First-principles data

transition-state theory with Eckart tunneling on ωB97M-V//ωB97X-D3(BJ) predicts that the homogeneous gas-phase protolytic reaction between SiH₃N(CH₃)₂ and HI producing SiH₃I and HN(CH₃)₂ (remark: this method missed its lab check on rates; overstated, as the saddle lies below the reactants) has a log10(k∞/k_coll) at 100 °C of -2.5, a log10(k∞/k_coll) at 200 °C of -2.9, a log10(k∞/k_coll) at 300 °C of -3.2 and a log10(k∞/k_coll) at 400 °C of -3.4.
transition-state theory with Eckart tunneling on ωB97M-V//ωB97X-D3(BJ) predicts that the abstraction reaction MoO₂I₂ + H → MoO₂I + HI in the gas phase (remark: not checked against measurements; in ωB97M-V at 300 °C it's limited by collisions, so only an upper bound; part of the path wasn't followed, so the barrier may be higher; a far lower saddle may exist; overstated, as the saddle lies below the reactants) has a log10(k∞/k_coll) at 100 °C of 0.0, a log10(k∞/k_coll) at 200 °C of 0.0, a log10(k∞/k_coll) at 300 °C of 0.0 and a log10(k∞/k_coll) at 400 °C of 0.0.